Computed values

We ran rigid-ion Morse (force field) on Ba3Sr2ZnO6 (barium strontium zinc oxide) (space group C2, #5) and found that its minimum optical phonon frequency ω_min at the Γ point (imaginary modes negative) is 50.12 cm-1. When intermetallic ErZr2Ga4 (space group I4/mmm, #139) is calculated with MACE-MPA-0 (machine-learned potential), the minimum optical phonon frequency ω_min at the Γ point (imaginary modes negative) is -44.56 cm-1. When Rh2CoAs (rhodium cobalt arsenide) (space group I4/mmm, #139) is calculated with DFT (r2SCAN), the minimum optical phonon frequency ω_min at the Γ point (imaginary modes negative) is 48.68 cm-1. We ran hybrid DFT (HSE06) on intermetallic Fe2MnNi (space group Fm-3m, #225) and found that its minimum optical phonon frequency ω_min at the Γ point (imaginary modes negative) is 165.5 cm-1. We ran MACE-MPA-0+D3(BJ) (machine-learned potential) on SnZnO2 (tin zinc oxide) (space group P21/m, #11) and found that its minimum optical phonon frequency ω_min at the Γ point (imaginary modes negative) is 61.56 cm-1. We ran PET-OMat-S (machine-learned potential) on SrMn2F6 (strontium manganese fluoride) (space group P-31m, #162) and found that its minimum optical phonon frequency ω_min at the Γ point (imaginary modes negative) is 96.93 cm-1. When Hf2V2C3N (space group R-3m) is calculated with DFT-PBEsol, the minimum optical phonon frequency ω_min at the Γ point (imaginary modes negative) is 94.94 cm-1. We ran DFT (r2SCAN) on C4H14I2CoN2O6 (space group P21/c, #14) and found that its minimum optical phonon frequency ω_min at the Γ point (imaginary modes negative) is 29.41 cm-1. We ran PET-MAD-S 1.6 (machine-learned potential) on Ga4AlN2As3 (space group R3m, #160) and found that its minimum optical phonon frequency ω_min at the Γ point (imaginary modes negative) is 50.36 cm-1. When Zn3Al2O6 (zinc aluminum oxide) (space group R3m, #160) is calculated with MACE-MPA-0 (machine-learned potential), the minimum optical phonon frequency ω_min at the Γ point (imaginary modes negative) is 64.90 cm-1. We ran r2SCAN+D3(BJ) on C26H18Se2 (space group P-1, #2) (at 1 GPa) and found that its minimum optical phonon frequency ω_min at the Γ point (imaginary modes negative) is 35.39 cm-1. We ran MEAM (force field) on intermetallic MnCo2Ni8 (space group C2/m, #12) and found that its minimum optical phonon frequency ω_min at the Γ point (imaginary modes negative) is 156.5 cm-1.